{"formula": "CaPd2Zn2", "sg": "No. 139", "case": "(100) surface, 6.1 Å film", "xc": "r²SCAN", "surface energy per unit area [J/m²]": 1.1}
{"formula": "kotulskite (PdTe)", "sg": "P63/mmc", "case": "(10-10) surface, 7.2 Å film", "xc": "HSE", "remark": "doubtful: it includes the strain energy of another functional's geometry", "surface energy per unit area [J/m²]": 0.3}
{"formula": "ZrNbCGe", "sg": "P-3m1", "case": "(11-20) surface, 6.5 Å film", "xc": "r²SCAN", "work function Φ [eV]": 3.7}
{"formula": "Ti6ZnTe2", "sg": "No. 189", "xc": "PET-MAD-S 1.6 (machine-learned potential)", "E_f [eV atom⁻¹]": -0.4}
{"formula": "Al4PAsSb2", "sg": "No. 156", "case": "(11-20) surface, 6.2 Å film", "xc": "r²SCAN", "electron affinity [eV]": 4.4}
{"formula": "MgBe2P2", "sg": "No. 164", "case": "(11-20) surface, 10.9 Å film", "xc": "HSEsol", "remark": "doubtful: it includes the strain energy of another functional's geometry", "surface energy per unit area [J/m²]": 1.0}
{"formula": "La2Ni4AlP3", "sg": "P-4m2", "case": "Zn substituting for Al, 1 in 4", "xc": "r²SCAN", "a-axis length [Å]": 4.031, "c-axis length [Å]": 9.611, "average distance from the dopant site to its 4 nearest neighbors [Å]": 2.378, "ΔV_atom/V_atom [%]": -0.068}
{"formula": "PtTe5", "sg": "No. 10", "case": "(100) surface, 10.2 Å film", "xc": "r²SCAN+SOC", "remark": "doubtful: it includes the strain energy of another functional's geometry", "surface energy per unit area [J/m²]": 0.2}
{"formula": "SrMg6AlIn", "sg": "No. 99", "xc": "MACE-MPA-0 (machine-learned potential)", "E_f [eV atom⁻¹]": -0.1}
{"formula": "MgAu5Ag2", "sg": "C2/m", "xc": "r²SCAN", "a-axis length [Å]": 5.763, "b-axis lattice constant [Å]": 5.768, "c-axis length [Å]": 8.806}
{"formula": "InAl5N5As", "sg": "No. 156", "case": "C substituting for N (site 1 of 5), 1 in 15", "xc": "HISS", "density of states within about 0.4 eV of the Fermi energy [states/eV per atom]": 0.041}
{"formula": "Rb2ReI6", "sg": "No. 225", "case": "(111) surface, 6.5 Å film", "xc": "DFT-LDA", "remark": "not the ground state", "net magnetic moment μ [μB per atom]": 0.3}